Calculated properties

Within r2SCAN meta-GGA, ZrMn₂GaGe in I4mm is found to have a net magnetization after relaxing the spin orientations of 0.54 T and a stabilization energy of the lowest collinear or noncollinear state relative to the ferromagnet of 75 meV per magnetic atom.
Ba₂SrNb₂As₄ in C2/m was studied in r2SCAN meta-GGA (remark: the magnetic order is undecided), where its largest local moment equals 0.23 Bohr magnetons, its μ0M equals 0.00 T, its spin polarization ratio at the Fermi energy (absolute value) equals 0.00 % and its FM stabilisation energy against the most favourable competing order equals -2.6 meV per magnetic atom.
Measurements on Mo3S4 (R-3) find a band gap of 0 eV (Mo6PbS8 type, a metal, no gap). Mo3S4 in R-3 was studied in r2SCAN+DMFT at 600 K with a fixed double counting, paramagnetic, where its energy gap from paramagnetic DMFT equals 0.0 eV and its DMFT quasiparticle mass enhancement m*/mb equals 1.09.
Within r2SCAN meta-GGA, Er2Mn2Fe15 in P63/mmc (remark: 4f moments left out; the magnetic order is undecided) is found to have a largest local moment of 3.49 Bohr magnetons, a μ0M of 1.98 T and a spin polarization ratio at the Fermi energy (absolute value) of 60 %.
Within PBEsol+DMFT at 600 K with a fixed double counting, Ga₂Ti₅N₃ in R-3m is found to have a magnetic-ion share of the DMFT DOS at the gap edge where that share is smaller (0 if gapless or if a wide band sets the gap) of 0.00 %.
Within r2SCAN meta-GGA, AuGaHfO3 in P21/c is found to have a density of 10.21 g/cm^3 and an energy relative to competing phases of 52 meV atom⁻¹.
CuTi2O5 in C2/c was studied in r2SCAN+U, where its magnetization M equals 0.0 Bohr magnetons per atom.
Ni3GaAs3 in Pmn21 was studied in r2SCAN+rVV10, where its magnetization M equals 0.0 Bohr magnetons per atom.
Within r2SCAN meta-GGA, Mn₄GaGe in P4/nmm is found to have a modulus of rigidity (G) of 57 GPa and an elastic modulus of 139 GPa.
BaMgFe₄O₈ in P-31m was studied in HSE06 hybrid DFT, where its largest local moment equals 3.70 Bohr magnetons, its μ0M equals 0.00 T and its FM stabilisation energy against the most favourable competing order equals -308 meV per magnetic atom.
TcTe₂O₆ in Pmmn was studied in r2SCAN meta-GGA, where its theoretical band-gap energy equals 1.0 eV.
Within r2SCAN meta-GGA, WMo₂N₆ in Cmcm is found to have an E_f of -0.4 eV per atom.
YScSe₃ in Cmcm (spin-restricted) was studied in r2SCAN+rVV10, where its E_f equals -2.1 eV per atom.
Within r2SCAN+rVV10, TiVMoSe₅ in P-3 is found to have an E_f of -1.0 eV per atom.
Within r2SCAN meta-GGA, the V₂P(011) surface in Amm2 is found to have a surface energy per unit area of 2.2 J/m².
Co3RhSi2 in P21/m was studied in r2SCAN meta-GGA, where its largest local moment equals 1.30 Bohr magnetons, its μ0M equals 0.49 T, its spin polarization ratio at the Fermi energy (absolute value) equals 19 % and its FM stabilisation energy against the most favourable competing order equals 9 meV per magnetic atom.
Ru₃Rh in I4/mmm was studied in r2SCAN meta-GGA, where its E_f equals 0.1 eV per atom.
Within PBEsol+DMFT at 600 K with U = 10 eV, J = 1.3 eV and a fixed double counting, paramagnetic, Co₂PdS₄ in R3m (u: 10.0, j: 1.3, double counting: fixed, bands: pbesol, kelvin: 600) is found to have an energy gap from paramagnetic DMFT of 0.0 eV, a DMFT quasiparticle mass enhancement m*/mb of 1.77, a DMFT Sommerfeld coefficient Cel/T per formula unit of 14.3 mJ/(mol K²), a largest long-time local moment (z component, paramagnetic DMFT) of 0.94 Bohr magnetons and a highest DMFT-calculated instantaneous local moment along the quantization axis of 1.76 Bohr magnetons.
CuCoF₃ in P-1 was studied in r2SCAN+U, where its average volume per atom equals 12 Å3/atom.
Within r2SCAN meta-GGA, Ba4Zn3Fe2Ge3O16 in P21 is found to have a magnetization M of 0.0 Bohr magnetons per atom.
Within r2SCAN meta-GGA, SrMoC in P4/nmm is found to have a density of 4.39 g/cm^3 and a cohesion energy of 4.87 eV per atom.
Within r2SCAN meta-GGA, the (110) surface of ZrTi2O2 in Cmmm is found to have a surface energy per unit area of 2.2 J/m².
Ni₂HfZrS₆ in I4₁md was studied in r2SCAN+rVV10, where its density equals 4.90 g/cm^3, its energy relative to competing phases equals 92 meV atom⁻¹ and its cohesion energy equals 5.29 eV per atom.
LaHfO in Pbcm was studied in r2SCAN meta-GGA, where its magnetization M equals 0.0 Bohr magnetons per atom.